compound & system & theory & remark & binding energy before reaction (negative if bound) [eV] \\
\hline
clean Si(001) 2×1 & reaction Si2H6(g) → Si2H5* + H* (dissociative adsorption) at facing atoms of two dimer rows (bare Si and bare Si), 2.36 nm² supercell & RPBE//r²SCAN+rVV10 & not checked against measurements & 0.14 \\